Simulation summary

r2SCAN meta-GGA predicts that tetragonal Pd9Fe2Sc [P4/mmm] has a volume of 14.8 Å³ per atom.

r2SCAN meta-GGA gives monoclinic Pd3Mg9Sr [C2/m] a volume of 20.8 Å³ per atom.